First-principles data

Crystal	Symmetry	Method	Calculated density [g/cc]	avg. NN distance r_NN [Å]	Cell length a [Å]	Cell parameter along the c axis [Å]	Average Ag-site bond length (12 nearest neighbors) [Å]
Ag2Cu3In	P-62m	r²SCAN	9.523	2.743	4.868	4.428	2.776